First-principles data

PBEsol run on Al3AsInP2Sb (Cm), ε_biax = -1% in the (100) plane finished: hole mass (harmonic mean over directions) = 0.231 m_e, energy relative to the unstrained cell = 2.427 meV/atom, mean in-plane stress, positive in tension = -1.528 GPa
rev-vdW-DF2 run on Cu2NbO6V (R3), uniaxial ε_[0001] = -4.5%, ε⊥ = 0 (remark: doubtful) finished: hole mass (harmonic mean over directions) = 2.643 m_e
rev-vdW-DF2 run on Hf2O8SiTi (P2/m), under an applied pressure of 9 GPa finished: hole mass (harmonic mean over directions) = 1.824 m_e
WC run on HgPb4S5 (I4) finished: hole mass (harmonic mean over directions) = 0.340 m_e
PBEsol run on BaCaO6Sn2 (R32) finished: hole mass (harmonic mean over directions) = 1.829 m_e
PBEsol run on B2In2N5Sc (R3m) (remark: doubtful) finished: hole mass (harmonic mean over directions) = 0.540 m_e
PBEsol run on Tl4WO5 (I4) (remark: doubtful) finished: hole mass (harmonic mean over directions) = 0.589 m_e
r²SCAN+D3(BJ) run on Cl2O2U (R-3m) (remark: doubtful) finished: hole mass (harmonic mean over directions) = 2.438 m_e